DFT results

DFT (PBEsol) gives CuSe in P4/nmm an electrical resistivity at 300 K of 23.6 μΩ-cm.
DFT (r2SCAN) gives ThTc₂Si₂ in No. 139 an electrical resistivity at 300 K of 39.2 μΩ-cm.
DFT (r2SCAN) gives NiPdZn₂ in No. 139 an electrical resistivity at 300 K of 3.9 μΩ-cm.
DFT (PBEsol) predicts that D022 HfGa₃ has an electrical resistivity at 300 K of 11.3 μΩ-cm.
DFT (r2SCAN) predicts that MgNi2P2 in I4/mmm has an electrical resistivity at 300 K of 16.7 μΩ-cm.
DFT (PBEsol) predicts that CaOs₂P₂ in No. 139 has an electrical resistivity at 300 K of 21.2 μΩ-cm.
DFT (r2SCAN) predicts that Lu₂OsAu in No. 225 has an electrical resistivity at 300 K of 7.7 μΩ-cm.
DFT (r2SCAN) gives SrMg2Si2 in I4/mmm an electrical resistivity at 300 K of 43.6 μΩ-cm.
DFT (r2SCAN) gives LiPd2Cd in P4/mmm an electrical resistivity at 300 K of 4.1 μΩ-cm.
DFT (PBEsol) gives ScPdAl₅ in No. 123 an electrical resistivity at 300 K of 11.4 μΩ-cm.
DFT (PBEsol) gives YGa in No. 63 an electrical resistivity at 300 K of 51.2 μΩ-cm.
DFT (r2SCAN) gives Sc₃As₂S in No. 71 an electrical resistivity at 300 K of 16.7 μΩ-cm.
DFT (r2SCAN) predicts that ThCr2Si2-type LaIr₂Si₂ has an electrical resistivity at 300 K of 15.7 μΩ-cm.
DFT (r2SCAN) gives NiBe₄Ge in No. 216 an electrical resistivity at 300 K of 34.5 μΩ-cm.
DFT (r2SCAN) gives BaIn₄ in No. 139 an electrical resistivity at 300 K of 28.3 μΩ-cm.
DFT (PBEsol) predicts that CsTi₂Bi₂H in No. 123 has an electrical resistivity at 300 K of 24.5 μΩ-cm.
DFT (r2SCAN) predicts that GaHf₂GeTe₂ in No. 115 has an electrical resistivity at 300 K of 21.1 μΩ-cm.
DFT (r2SCAN) predicts that LuMgNiIn₄ in No. 123 has an electrical resistivity at 300 K of 11.4 μΩ-cm.
DFT (r2SCAN) gives LuPaPt₄ in No. 107 an electrical resistivity at 300 K of 12.0 μΩ-cm.
DFT (r2SCAN) predicts that MoSi2-type Zr2Pd in I4/mmm has an electrical resistivity at 300 K of 20.8 μΩ-cm.
DFT (PBEsol) predicts that TcRh₂ in No. 194 has an electrical resistivity at 300 K of 10.3 μΩ-cm.
DFT (PBEsol) predicts that RhCuBe₂ in No. 225 has an electrical resistivity at 300 K of 7.2 μΩ-cm.
DFT (PBEsol) gives LaTiSi₃ in No. 194 an electrical resistivity at 300 K of 25.7 μΩ-cm.
DFT (PBEsol) gives PbNbS₂ in No. 194 an electrical resistivity at 300 K of 16.4 μΩ-cm.
DFT (PBEsol) predicts that YCo₂Si₂ in No. 139 has an electrical resistivity at 300 K of 13.8 μΩ-cm.
DFT (r2SCAN) predicts that LaNiC₂ in No. 38 has an electrical resistivity at 300 K of 79.2 μΩ-cm.
DFT (r2SCAN) gives LiLaBiSb in P4/nmm an electrical resistivity at 300 K of 37.7 μΩ-cm.
DFT (PBEsol) predicts that CoNiBeSi₂ in No. 156 has an electrical resistivity at 300 K of 7.2 μΩ-cm.
DFT (r2SCAN) predicts that Th₃CoBe₂Al₃ in No. 189 has an electrical resistivity at 300 K of 89.4 μΩ-cm.
DFT (PBEsol) predicts that Li₆TlPo in No. 166 has an electrical resistivity at 300 K of 52.2 μΩ-cm.
DFT (r2SCAN) predicts that Nb₃Re in No. 123 has an electrical resistivity at 300 K of 6.2 μΩ-cm.
DFT (r2SCAN) gives Sc₄CS₃ in No. 65 an electrical resistivity at 300 K of 26.6 μΩ-cm.